First-principles data

When FeSb2Se4 (space group C2/m) is calculated with r2SCAN+rVV10, the monolayer electron affinity is 3.85 eV, the layer thickness z_max − z_min from atomic coordinates is 4.87 Å, the interlayer distance in the bulk crystal is 6.92 Å and the shortest interatomic distance between layers is 3.21 Å.
We ran r2SCAN+U+rVV10 on MnICl (space group P21/c) and found that its monolayer electron affinity is 3.28 eV, its net magnetisation M of the isolated layer is 5 μB per formula unit, its layer thickness z_max − z_min from atomic coordinates is 3.61 Å, its interlayer distance in the bulk crystal is 6.69 Å and its shortest interatomic distance between layers is 3.92 Å.
We ran r2SCAN+rVV10 on SnHPO3 (space group Cc) and found that its monolayer electron affinity is 1.91 eV, its layer thickness z_max − z_min from atomic coordinates is 4.62 Å, its interlayer distance in the bulk crystal is 6.06 Å and its shortest interatomic distance between layers is 2.74 Å.
We ran r2SCAN+rVV10 on Bi2SeS2 (space group R-3m) and found that its monolayer electron affinity is 5.20 eV, its layer thickness z_max − z_min from atomic coordinates is 6.78 Å, its relaxation strain of the exfoliated layer is -0.4 %, its interlayer distance in the bulk crystal is 9.48 Å and its shortest interatomic distance between layers is 3.60 Å.
We ran r2SCAN+rVV10 on CrAmO6 (space group C2) and found that its monolayer electron affinity is 6.62 eV, its net magnetisation M of the isolated layer is 3 μB per formula unit, its layer thickness z_max − z_min from atomic coordinates is 2.54 Å, its interlayer distance in the bulk crystal is 4.27 Å and its shortest interatomic distance between layers is 2.82 Å.
We ran r2SCAN+rVV10 on Zn3In2Cl8 (space group C2/m) and found that its monolayer electron affinity is 1.92 eV, its layer thickness z_max − z_min from atomic coordinates is 6.51 Å, its interlayer distance in the bulk crystal is 6.89 Å and its shortest interatomic distance between layers is 3.38 Å.
We ran r2SCAN+rVV10 on Au3(AsF6)2F6 (space group P21/c) and found that its monolayer electron affinity is 8.15 eV, its net magnetisation M of the isolated layer is 0.00 μB per formula unit, its layer thickness z_max − z_min from atomic coordinates is 8.26 Å, its interlayer distance in the bulk crystal is 7.62 Å and its shortest interatomic distance between layers is 2.68 Å.
We ran r2SCAN+rVV10 on P2S3 (space group Pmn21) and found that its monolayer electron affinity is 3.58 eV, its layer thickness z_max − z_min from atomic coordinates is 2.40 Å, its interlayer distance in the bulk crystal is 5.22 Å and its shortest interatomic distance between layers is 3.61 Å.